Computed values

CdSnP$_{2}$ (cadmium tin phosphide) [P3m1]; PBEsol; atomic volume: 25.3 Å³ per atom
ordered Sc$_{0.5}$Al$_{0.5}$N [C2/m]; LDA; atomic volume: 9.6 Å³ per atom